We ran transition-state theory on rev-vdW-DF2//r2SCAN+rVV10 on tricarbonyl(2,3-dimethylbutadiene)ruthenium adsorbed on HfO2(-111) (monoclinic, chlorinated, terminal Cl 2.3/nm², bridging Cl 6.9/nm²) (supercell area 1.31 nm², p_gas = 10 Pa) (remark: not checked against measurements; includes the strain of a crowded layer) and found that its log10(θ) at adsorption-desorption equilibrium for the intact molecule, 250 °C, reactions ignored is -10.0.
We ran transition-state theory on optB88-vdW//r2SCAN+rVV10 on tricarbonyl(cycloheptatriene)molybdenum adsorbed on a full inhibitor layer of ethanol (bound by EtOH → C2H5O* + ½ H2; 6.7 per nm²) on bare TiN(100) (1.78 nm² cell, gas at 10 Pa) (remark: not checked against measurements; its electronic state is in doubt; with estimated vibrations) and found that its log10(θ) at adsorption-desorption equilibrium for the intact molecule, 250 °C, reactions ignored is -8.9.